DFT results

[RPBE//r2SCAN+rVV10] alpha-cristobalite SiO2 (101) surface, single silanol coverage 4.9 /nm², reaction O-Ni(C5H5)* + H2 → O-NiH* + CpH (co-reactant's ligand exchange; following O-H* + NiCp2 → O-Ni(C5H5)* + CpH; the grafted Ni is bonded to one O of the surface), cell cross-section 1.63 nm² parallel to the surface (remark: r2SCAN+rVV10 missed its lab check on barriers; a spin crossing wasn't calculated): activation barrier from the adsorbed state = 0.92 eV, energy of the transition state above the separated reactants = 0.97 eV, ΔE‡_rev (adsorbed products) = 0.92 eV, maximum uphill energy along the full pathway through desorption, from any state to any later one = 1.54 eV
[HSE06-D3(BJ)//r2SCAN+rVV10] amorphous Si2N2O with 1.7 NH2, 3.4 OH and 3.4 NH per nm², etch step (*NH)2(*O)Si(OH) + H2O(g) + H2O(g) → (*NH)(*O)Si(OH)2 + *NH2 + H2O(g) (H2O breaking the Si-N back bond, with a second H2O as the proton's relay), at the Si that starts bonded to O at 1.62, O at 1.66, N at 1.70 and N at 1.73 Å, whose 1.73 Å bond breaks, 1.18 nm² cell (remark: r2SCAN+rVV10 missed its lab check on barriers; its edge-sharing tetrahedra may be unusually reactive; one patch of a glass that a learned potential made; one site of one small amorphous model; the surface is metastable, as it has a lower form): energy barrier from the adsorbed reactants to the transition state = 1.50 eV, ΔETS vs. isolated reactants = 0.10 eV, ΔE‡_rev (adsorbed products → TS) = 1.52 eV
[r2SCAN+rVV10] Ge(100)-(2×1), with one H on each dimer atom, etch step (*Ge)2(*GeH)Ge• + CF3I(g) → (*Ge)2(*GeH)GeI + CF3(g) (the dangling bond taking I from CF3I), 1.28 nm² cell (remark: this method missed its lab check on barriers; no saddle was found; semilocal DFT tends to lower or remove radicals' barriers; the barrier from the intact adsorbed state is unknown): Ea from the start of the path = 0.00 eV, largest forward energy span between any two states of the reaction profile, including desorption = 0.13 eV
[RPBE//r2SCAN+rVV10] bare TiN(100), etch step *NH2 + *NH → *N + NH3(g) (NH3 forming from NH2 and a neighbouring NH; once the site has reacted with 3 HBr), 1.16 nm² cell (remark: not checked against measurements; a higher saddle may lie on the way; its electronic state is in doubt; the initial surface may have a lower form; the reference surface relaxed to a lower form; the saddle covers only a later part of the step): activation energy = 0.65 eV, effective activation energy Ea,eff (largest uphill climb from any state to a later one, desorption included) = 0.65 eV
[rev-vdW-DF2//r2SCAN+rVV10] adsorbate-free rutile-type SnO2(110), ligand transfer O* + CF4 → O-CF3* + F*, which hands F to a top Sn atom (originally bonded to 5 O), simulation cell with a 1.29 nm² cross-section parallel to the surface (remark: not checked against measurements; sensitive to the slab's thickness): intrinsic activation energy (relative to the adsorbed reactant) = 1.79 eV, ΔETS (relative to the separated reactants) = 1.51 eV, activation barrier in the reverse direction = 3.17 eV, overall activation barrier (maximum energy increase from any state to a subsequent one) = 1.79 eV
[HSE06-D3(BJ)//r2SCAN+rVV10] Si(110) surface with all other surface sites capped by H, reaction I* + H* → HI(g) (recombinative desorption) at two top atoms that face each other across a trough (Si-I and Si-H), cell cross-section 1.25 nm² parallel to the surface (remark: r2SCAN+rVV10 missed its lab check on barriers; no saddle was found): activation energy = 3.32 eV
[ωB97M-V//r2SCAN+rVV10] otherwise adsorbate-free InP(110) surface, reaction C2H5* + H* → C2H6(g) (recombinative desorption) at two bonded surface atoms (In-C2H5 and P-H), cell cross-section 1.47 nm² parallel to the surface (remark: r2SCAN+rVV10 missed its lab check on barriers; a higher saddle may lie on the way): activation energy = 1.97 eV, ΔE‡_rev (adsorbed products) = 2.35 eV
[r2SCAN+rVV10] β-phase Si3N4 (0001) surface functionalized with NH2 at 6.0 groups/nm² and NH at 6.0 groups/nm², etch step (*N)2SiF2 + PF3(g) → (*N)SiF3 + *N(PF2) (PF3 breaking the Si-N back bond; once the site has reacted with 1 HF; the site also has a dative bond to *NH2), computational cell spanning 1.50 nm² in the surface plane (remark: this method missed its lab check on barriers; other bonds change too): energy barrier from the adsorbed reactants to the transition state = 2.20 eV, ΔETS vs. isolated reactants = 1.76 eV, energy barrier for the reverse reaction, starting from an intermediate = 1.45 eV
[RPBE//r2SCAN+rVV10] NH2/H-terminated AlN(10-10) (one NH2 per surface Al, one H per surface N), reaction N-AlMe2* + H → N-AlMe(CH2)* + H2 (hydrogen abstraction by a radical; following N-H* + AlMe3 → N-AlMe2* + CH4; the grafted Al is bonded to one N and one NH2 of the surface), calculated in a cell of 0.93 square nanometers (remark: not checked against measurements): Ea (from the adsorbed state) = 0.18 eV
[HSE06-D3(BJ)//r2SCAN+rVV10] GaF3(01-12) + 1 GaF3 unit, ligand transfer F* + SiCl2(CH3)2 → Cl* + SiFCl(CH3)2, which hands Cl to the added Ga atom (originally bonded to 6 F), simulation cell with a 2.01 nm² cross-section parallel to the surface (remark: r2SCAN+rVV10 missed its lab check on barriers; a bond has opened before the start, over an unknown barrier; a higher saddle may lie on the way; the barrier may be largely the molecule's release from another site): intrinsic activation energy (relative to the adsorbed reactant) = 1.19 eV, ΔETS (relative to the separated reactants) = 0.24 eV, barrier for the reverse step, starting from the adsorbed products = 0.60 eV
[RPBE//r2SCAN+rVV10] hydroxylated (001) surface of anatase TiO2, bearing 4.7 terminal OH groups per square nanometre, reaction O-H* + SiH2(NEt2)2 → O-SiH2(NEt2)* + HNEt2 (first ligand exchange), cell cross-section 1.28 nm² parallel to the surface (remark: r2SCAN+rVV10 missed its lab check on barriers; a barrierless path may exist; a higher saddle may lie on the way; the saddle covers only a later part of the step): activation barrier relative to the start of the reaction pathway = 0.14 eV, energy of the transition state above the separated reactants = 0.18 eV, maximum uphill energy along the full pathway through desorption, from any state to any later one = 0.18 eV
[rev-vdW-DF2//r2SCAN+rVV10] La2O3 (0001) (hexagonal, hydroxylated, 10.0 OH/nm²), reaction O-H* + O-AlMe2* → (O)2AlMe* + CH4 (later ligand exchange; following O-H* + AlMe3 → O-AlMe2* + CH4; the grafted Al is bonded to one O and one OH of the surface), cell cross-section 1.20 nm² parallel to the surface (remark: r2SCAN+rVV10 missed its lab check on barriers; may be largely strain; other bonds change too): activation energy = 1.15 eV, ΔE‡_rev (adsorbed products) = 1.43 eV
[r2SCAN+rVV10] ZnF2(110) + 1 ZnF2 unit, ligand transfer F* + SiCl2(CH3)2 → Cl* + SiFCl(CH3)2, which hands Cl to the added Zn atom (originally bonded to 5 F), simulation cell with a 1.65 nm² cross-section parallel to the surface (remark: this method missed its lab check on barriers): intrinsic activation energy (relative to the adsorbed reactant) = 0.17 eV, ΔETS (relative to the separated reactants) = -0.88 eV, barrier for the reverse step, starting from the adsorbed products = 0.90 eV
[HSE06-D3(BJ)//r2SCAN+rVV10] hydroxylated monoclinic HfO2(-111), with 2.3 terminal OH, 2.3 bridging OH and 2.3 H2O per nm², reaction O-H* + AlMe3 → O-AlMe2* + CH4 (first ligand exchange), 1.31 nm² cell (remark: r2SCAN+rVV10 missed its lab check on barriers; other bonds change too): activation barrier from the adsorbed state = 0.52 eV
[HSE06-D3(BJ)//r2SCAN+rVV10] H-terminated InN(000-1), reaction GaCl(g) + H* → GaHCl* (insertion in a surface bond) at a surface N atom, H-covered to 0.75 monolayer, 1.30 nm² periodic surface cell (remark: not checked against measurements): activation barrier from the adsorbed state = 2.05 eV, energy of the transition state above the separated reactants = 0.17 eV, ΔE‡_rev = 1.04 eV
[RPBE//r2SCAN+rVV10] NH2/H-terminated GaN(10-10) (one NH2 per surface Ga, one H per surface N), reaction N-H* + TiCl4 → N-TiCl3* + HCl (first ligand exchange), calculated in a cell of 0.99 square nanometers (remark: r2SCAN+rVV10 missed its lab check on barriers; a higher saddle may lie on the way): activation barrier, largest rise from a minimum to a saddle = 0.78 eV, ΔETS (vs. separated reactants) = 0.60 eV, reverse activation energy from an intermediate = 0.62 eV, maximum rise in energy from any state to a later one on the full reaction and desorption profile = 0.78 eV